{"compound": "gas-phase ion-pair formation e⁻ + GeMe3(OCH2CF3) → GeMe2(OCH2CF3)⁺ + CH3⁻ + e⁻", "method": "r2SCAN-D4//ωB97X-D3(BJ)", "remark": "not checked against measurements", "thermochemical threshold energy at 0 K [eV]": 9.75}
{"compound": "electron-induced ion-pair dissociation of gaseous MnI(CO)₂ into CO⁺ and MnI(CO)⁻", "method": "CCSD(T)//ωB97X-D3(BJ)", "remark": "not checked against measurements", "thermochemical threshold energy at 0 K [eV]": 13.29}
{"compound": "electron-induced ion-pair dissociation of gaseous Ni(C₂H₄)(CO)₂ into C₂H₄⁺ and Ni(CO)₂⁻", "method": "B2GP-PLYP-D3(BJ)//ωB97X-D3(BJ)", "remark": "not checked against measurements; the double hybrid and the other functionals disagree; spin-contaminated", "thermochemical threshold energy at 0 K [eV]": 13.13}
{"compound": "the gas-phase dissociative ionization e⁻ + InMe(OH2) → InMe + H2O⁺ + 2 e⁻", "method": "PBE0-D3(BJ)//ωB97X-D3(BJ)", "remark": "not checked against measurements", "thermochemical threshold energy at 0 K [eV]": 12.62}
{"compound": "polar dissociation of an isolated RhOCl molecule to RhCl⁺ and O⁻ by electron impact", "method": "PBE0-D3(BJ)//ωB97X-D3(BJ)", "remark": "not checked against measurements", "thermochemical threshold energy at 0 K [eV]": 11.27}
{"compound": "the gas-phase dissociative electron attachment e⁻ + MoOFCl → MoFCl⁻ + O", "method": "B2GP-PLYP-D3(BJ)//ωB97X-D3(BJ)", "remark": "not checked against measurements", "thermochemical threshold energy at 0 K [eV]": 5.04}
{"compound": "the gas-phase ion-pair formation e⁻ + SO2 → SO⁺ + O⁻ + e⁻", "method": "B2GP-PLYP-D3(BJ)//ωB97X-D3(BJ)", "remark": "not checked against measurements", "thermochemical threshold energy at 0 K [eV]": 14.32}
{"compound": "appearance of I⁺ from gaseous AsHI under electron impact (co-products: AsH + 2 e⁻)", "method": "ωB97M-V//ωB97X-D3(BJ)", "remark": "not checked against measurements", "thermochemical threshold energy at 0 K [eV]": 12.30}